crystal; system; theory; remark; energy of the initial state relative to the neutral passivated site alone and an electron at the conduction edge of In0.5Ga0.5As [eV]; energy of the transition state relative to the neutral passivated site alone and an electron at the conduction edge of In0.5Ga0.5As [eV]; energy of the final state relative to the neutral passivated site alone and an electron at the conduction edge of In0.5Ga0.5As [eV]
As dangling bond (backed by one Al, one Ga and one In) near the interface of Al₂O₃ on As-terminated In₀.₅Ga₀.₅As(001); 1.0 Å into the In0.5Ga0.5As from interface 2, the lower As-terminated (001) face of In0.5Ga0.5As against Al2O3, total charge -1, reaction: As-H → bare As + H in a nearby bond; HSE06 hybrid DFT; "one path at one site in one model; the bonds that change differ from those named; not checked against measurements"; 0.52; 1.48; 0.59